Crystal; Case; Theory; Remark; ¹⁷O NMR quadrupolar coupling parameter C_Q [MHz]
low-density amorphous structure of InGaZnO4 at 5.24 grams per cubic centimetre; "O atom (bonded to 2 In and 2 Ga; 3.38 Å from the defect) at interstitial H (charge -1; as a hydroxyl; nearest metals Zn at 2.7 Å, In at 2.7 Å, Ga at 3.0 Å, Ga at 3.1 Å and In at 3.2 Å)"; HSE06 on r2SCAN geometries; "such values missed their lab check; a learned potential made the glass; metals trap two of the electrons, and in HSE06 such forms are almost never as stable as charge +1; includes a lasting rearrangement of the glass"; 3.40